Simulation summary

compound & case & method & remark & ΔE$_{seg}$ from a substitutional site in bulk RuAl (negative = attractive) [eV] \\
\hline
Si substituting for Ru at the Σ7 (321)[-111] symmetric tilt grain boundary in CsCl-type RuAl & substituting for Ru 1.4 Å from the boundary plane, one solute atom per 1.00 nm² & r2SCAN & not checked against measurements & -0.92 \\